Crystal & Symmetry & Method & Result \\
\hline
H$_3$O$_4$N & R3 & HSE06 hybrid DFT & computed least direct gap 5.84 eV \\
SnMg$_3$ & P6$_3$/mmc & DFT (PBEsol) & phonon-limited resistivity at 300 K 15.7 μΩ cm \\